First-principles data

Task: estimate the r²SCAN+rVV10 result for SiH4 adsorbed on Ge(100)-(2×1) with one SH and one H per dimer, all SH on the same side of the row (non-dissociative adsorption, θ = 0.78 nm⁻²).
Answer: distortion energy of the surface on adsorption 0.01 eV, E_def(adsorbate) 0.00 eV, adsorbate-surface interaction energy relative to the deformed fragments -0.21 eV, change in nonlocal dispersion energy on adsorption -0.15 eV, ΔZPE of adsorption 0.04 eV and highest harmonic vibrational frequency of the adsorbate 2238 cm⁻¹

Q: What does HSE06 on r²SCAN geometries give for an O atom (bonded to 2 In and 2 Zn at 1.97 to 2.29 Å) in a-InGaZnO4 at a low density of 5.24 g/cm³ (defect-free quenched configuration #5) (remark: such values missed their lab check; a learned potential made the glass)?
A: The oxygen-17 quadrupolar coupling C_Q is -1.97 MHz.

Task: estimate the ωB97X-D3(BJ) result for the reactant complex of the gas-phase reaction Hf(CH3O)3Cp + Si(OH)(NH2)3 → Hf(OSi(NH2)3)(CH3O)3 + CpH (singlet; second reactant: a molecular model of a silanol on nitride; surface modeled: silicon nitride).
Answer: hafnium–carbon distance for the bond that the reaction cleaves 2.53 angstrom, Hf–C Mayer BO (bond cleaved in the reaction) 1.61, hydrogen–oxygen distance for the bond that the reaction cleaves 0.99 angstrom, H–O Mayer BO (bond cleaved in the reaction) 0.85, r_Hf–O (bond formed during the reaction) 3.84 angstrom and Mayer bond order for the hafnium–oxygen bond established in the course of the reaction 0.00

Task: estimate the a collision-limit estimate on CCSD(T)//PBE0-D3(BJ) result for the gas-phase reaction Sn(MeCp)2 → Sn(MeCp) + MeCp (remark: not checked against measurements).
Answer: log₁₀ of the upper-bound high-pressure-limit rate coefficient in s⁻¹ at 200 °C -9.1, log₁₀ of the upper-bound high-pressure-limit rate coefficient in s⁻¹ at 300 °C -3.9 and log₁₀ of the upper-bound high-pressure-limit rate coefficient in s⁻¹ at 400 °C -0.3

Q: What does rev-vdW-DF2 give for CF adsorbed on Ru(0001)-(2×2)-O with 0.25 ML O in hcp hollows (coverage 0.99 per nm², reacted: split into CO (with O from the surface, on Ru) and F (on Ru), 1 C-F bond opened) (remark: not checked against measurements; other products may be lower)?
A: The E_ads for reactive adsorption from the gas phase (negative if exothermic) is -5.49 eV.

Task: estimate the r²SCAN result for a free-standing 0.4 nm thick (001) film of Mo2N (space group I4_1/amd, No. 141) (6 atomic layers, 300 K, current along the less conductive in-plane <100> axis) (remark: not checked against measurements).
Answer: width-normalised Sharvin conductance GSh/W 1.88 G₀/nm, ballistic electrical conductance divided by cross-section area 0.368 ×10¹⁵ S/m², ballistic conductance per unit area relative to bulk 0.399 and conductivity normalised by its bulk value at the same constant τ 0.249

Q: What does PBEsol give for O-deficient, Ca-doped monoclinic Hf0.5Zr0.5O2 (P21/c), 3.12% of cation sites holding Ca and 1.56% of O sites empty for charge neutrality (epitaxially strained to the (001) plane of the polar phase at -3% biaxial strain, in its own lowest-energy orientation, single Zr16Hf15CaO63 SQS) (remark: not checked against measurements)?
A: The energy difference from the polar Pca2_1 film, E − E_film(Pca2_1) is -35.1 meV per formula unit.

Q: What does dielectric-dependent range-separated hybrid r²SCAN give for an adatom of Hf on free-standing monolayer 2H-MoS2 (remark: a further charge may be stable)?
A: The preferred charge state when the Fermi level lies at the middle of the band gap is 1 e, the highest stable charge state is 2 e and the lowest stable charge state is -1 e.

Task: estimate the r²SCAN result for B_i in the Mo(110)-electrode/amorphous SiO2/Mo(110)-electrode stack with 1.8 nm⁻² of excess O (1.7 Å from the outermost electrode layer at interface 1, areal density 8.9×10¹³ cm⁻²) (remark: one site in one model).
Answer: Bader charge transfer from defect to electrode, in electrons gained by the electrode 0.58, length of the shortest bond formed by the B atom, with O 1.39 angstrom and Bader charge on B 1.21 e

Q: What does r²SCAN+rVV10 give for a Si atom (bonded to 2 H and 2 Br) of gaseous dibromosilane (SiH2Br2) (single molecule in vacuum)?
A: The Si-H bond distance is 1.47 angstrom and the Si-Br bond distance is 2.20 angstrom.

Q: What does r²SCAN ΔSCF on r²SCAN+rVV10 geometries give for an O atom (in Cl2HMoOS; bonded to Mo) of the adsorbed product of the step O-MoOCl3* + H2S → O-MoOCl2(SH)* + HCl (earlier: MoOCl4 binds at O-H and loses Cl as HCl) on (101) surface of α-cristobalite SiO2 with a single-silanol density of 4.9 nm⁻² (surface coverage 0.61 nm⁻²) (remark: not checked against measurements; the product may have lower forms)?
A: The O 1s binding energy shift relative to O bonded to Mo in gas-phase MoOCl4 is -1.21 eV, the O 1s initial-state shift vs. Mo-bound O in MoOCl4(g) is -0.42 eV and the screening contribution to the O 1s binding energy shift with respect to O bound to Mo in gaseous MoOCl4 is -0.79 eV.

Q: What does PBE0-D3(BJ)/SMD//B3LYP-D4 with no outer waters give for the formation of [TiF5(H2O)]²⁻ from [TiF4(H2O)2]⁻ and F⁻ with loss of H2O in aqueous solution (remark: the same calculation in ωB97M-V/SMD missed its lab check; the method's mean absolute error on like measurements is 8.8 log units)?
A: The log10 of the stability constant at 25 °C is 8.7.

Task: estimate the rev-vdW-DF2//r²SCAN+rVV10 result for the reaction [C6H5N]H* + Mo(NtBu)2(NMe2)2 → [C6H5N]Mo(NtBu)2(NMe2)* + HNMe2 (Mo(NtBu)2(NMe2)2 = bis(tert-butylimido)bis(dimethylamido)molybdenum) at a full inhibitor layer of aniline (bound by aniline → C6H6N* + ½ H2; 2.0 per nm²) on pristine W(110) (surface cell area 1.48 nm²) (remark: not checked against measurements; from a constrained structure, not a true saddle).
Answer: transition-state energy referenced to the reactants at infinite separation -0.54 eV and ETS − EIS, with the adsorbed state as initial state (IS) 0.42 eV

Task: estimate the r²SCAN + defect scattering theory result for a v_{Al} center in RhAl (space group Pm-3m, No. 221) (remark: not checked against measurements; may not be converged with the cell's size).
Answer: specific residual resistivity (dilute limit) 4.87 μΩ cm per at.%

Task: estimate the r²SCAN ΔSCF result for a v_{N} center in hexagonal BN (at the measured lattice, charge -1, atom: N with 3 B at 1.43 to 1.48 Å, 2.5 Å from the defect) (remark: such values missed their lab check).
Answer: N 1s BE shift vs. pristine crystal -1.32 eV, initial-state contribution to the N 1s core-level shift relative to the perfect crystal -1.11 eV and final-state term of the N 1s CLS (referenced to the defect-free bulk) -0.21 eV

Q: What does PBEsol on rescaled r²SCAN geometries give for a free-standing 1.1 nm thick (111) film of Rh (space group Fm-3m, No. 225) (5-atomic-layer film with current flowing along [1-21] at 300 K) (remark: not checked against measurements; functionals differ widely on its moments)?
A: The ballistic-limit G/W (chemical potential shift Δμ = -0.2 eV) is 27.1 G₀/nm, the ballistic-limit G/W (chemical potential shift Δμ = -0.1 eV) is 26.2 G₀/nm, the ballistic-limit G/W (chemical potential shift Δμ = +0.1 eV) is 25.4 G₀/nm and the ballistic-limit G/W (chemical potential shift Δμ = +0.2 eV) is 25.2 G₀/nm.